Calculated properties

| Formula | Case | Theory | Remark | Energy (enthalpy) relative to AbA BcB stacking [meV per unit cell] | Interlayer spacing between the facing atomic planes [Å] |
|---|---|---|---|---|---|
| a parallel bilayer of WS2 midway between AbA BcB and AbA CaC stacking | under a vertical pressure of 4 GPa, sites lettered from the bottom, anions in capitals | r2SCAN+rVV10 | not checked against measurements | 34.74 | 2.892 |